Crystal & Space group & Case & Theory & Remark & Result \\
\hline
β-trisilicon tetranitride & - & defect pair of a N monovacancy and C on the N site, charge -1, spin 1/2, on the N site with 3 Si at a mean 1.73 Å and the N site with 3 Si at a mean 1.74 Å, about Cs symmetry, nucleus: N with 3 Si at 1.72 to 1.75 Å, 1.75 Å from the atom with the most spin, mean of 2 alike & DD-PBE0 on HSE06 geometries & - & ¹⁴N isotropic hyperfine coupling constant 13.2 MHz; dipolar hyperfine coupling T of ¹⁴N (A∥ = A_iso + 2T) 1.89 MHz; ¹⁴N quadrupole coupling constant e²qQ/h -2.44 MHz; site spin magnetisation (Voronoi-cell integration) 0.037 electrons \\
wurtzite AlN & P63mc & Si on N's site, charge 0, spin 1/2, about C1 symmetry, nucleus: N with 4 Al at 1.88 to 1.91 Å, 3.13 Å from the atom with the most spin, mean of 2 alike & DD-PBE0 on HSE06 geometries & - & ¹⁴N isotropic hyperfine coupling constant 13.5 MHz; dipolar hyperfine coupling T of ¹⁴N (A∥ = A_iso + 2T) 3.82 MHz; ¹⁴N quadrupole coupling constant e²qQ/h 0.27 MHz; site spin magnetisation (Voronoi-cell integration) 0.073 electrons \\
gallium mononitride (GaN) & - & defect pair of a Ga monovacancy and B on the Ga site, charge -1, spin 1, about C1 symmetry, nucleus: N with 1 B at 1.60 Å and 2 Ga at 1.99 to 2.00 Å, with the most spin & PBEsol on HSE06 geometries & - & ¹⁴N isotropic hyperfine coupling constant 11.7 MHz; dipolar hyperfine coupling T of ¹⁴N (A∥ = A_iso + 2T) 15.7 MHz; ¹⁴N quadrupole coupling constant e²qQ/h 2.32 MHz; site spin magnetisation (Voronoi-cell integration) 0.678 electrons \\
sinoite (disilicon dinitride oxide) & - & N-on-O antisite, charge +1, spin 1, about Cs symmetry, nucleus: N with 3 Si at 1.69 to 1.74 Å, 2.73 Å from the atom with the most spin, mean of 2 alike & r2SCAN on HSE06 geometries & HSE06, which gave the structure, may spread the hole too far; in a test radical the isotropic part was over 25% off the all-electron value & ¹⁴N isotropic hyperfine coupling constant 4.83 MHz; dipolar hyperfine coupling T of ¹⁴N (A∥ = A_iso + 2T) 2.84 MHz \\